A15 Nb₃Ga
functional: DFT-LDA
remark: doubtful: it includes the strain energy of another functional's geometry
formation energy from the elements: -0.2 eV per atom

monoclinic Ba₂ZnAsSb (P2₁/m)
functional: r2SCAN+D4
formation energy from the elements: -1.1 eV per atom

BaPdP (P63/mmc)
functional: HSE06 hybrid DFT
remark: doubtful: it includes the strain energy of another functional's geometry
formation energy from the elements: -1.1 eV per atom

orthorhombic Cs₂PdAuO₄ (Amm2)
functional: DFT (PBEsol)
formation energy from the elements: -0.9 eV per atom